compound  case  theory  on-site spring constant k$_{min}$ of gadolinium in the most compliant direction [eV/Å²]  on-site IFC of Gd (intermediate axis) [eV/Å²]  largest eigenvalue of the on-site force-constant matrix of Gd [eV/Å²]
monoclinic Ga$_2$O$_3$  Gd-for-Ga substitution (Gd$_{\mathrm{Ga}}$), octahedral Ga site, neutral  DFT (PBEsol)  14.0  19.2  23.4